At the ωB97M-V/SMD//B3LYP-D4 with no outer waters level, the aqueous species Ru(H2NSO3)(H2O)5²⁺ (octahedral, doublet, ligand bound by 1 amide N; ligand, in any protonation state: sulfamate) shows a Wiberg bond order from Ru to the ligand's amide N of 0.43, a lowest Wiberg bond order from Ru to water of 0.31 and a highest Wiberg bond order from Ru to water of 0.44.